First-principles data

With HSE06 at r2SCAN's lattice, we obtain for the H interstitial adjacent to the C interstitial (H_i–C_i) in Si (elemental silicon) (charge -1, C1 symmetry, local vibrational mode: the highest of 6, mainly a stretch of C-H) a harmonic vibrational frequency (64-site supercell, single k-point) of 2930 cm⁻¹.